Calculated properties

amorphous InGaZnO4 (cooled at 270 K/ps), O atom (bonded to 1 In, 1 Ga and 2 Zn at 1.95 to 2.25 Å), defect-free, quenched sample 5 by LAK on r2SCAN geometries (remark: such values missed their lab check; a learned potential made the glass) -> ¹⁷O quadrupole coupling constant (C_Q) 1.78 MHz
methylated a-SiO₂ (SiOCH model) with 2.8 Si-CH₃ and 1.4 OH per nm², inhibitor layer of pivalic acid (bound by tBuCOOH + OH* → C5H9O2* + H2O), 1.45 nm² cell by r2SCAN+rVV10 (remark: this method missed its lab check on layers' densities and losses; another form might fill its gaps; one patch of a glass that a learned potential made; the slab may have a lower form; this layer may not form) -> reaction energy per newly adsorbed molecule as the surface density rises from 0 to 0.7 molecules/nm² -0.14 eV, reaction energy per newly adsorbed molecule as the surface density rises from 0.7 to 1.4 molecules/nm² 0.59 eV